Within r2SCAN, La2PtGe (P2_1/m, #11) is found to have a volume of 26.8 Å³ per atom.
CsNa2Ge3S6 (P-1, #2) was studied in HSEsol, where its volume equals 28.0 Å³ per atom.
LaAlF6 (R-3m, #166) was studied in r2SCAN, where its volume equals 11.5 Å³ per atom.
Within r2SCAN, USc6C6 (P1) is found to have a volume of 14.4 Å³ per atom.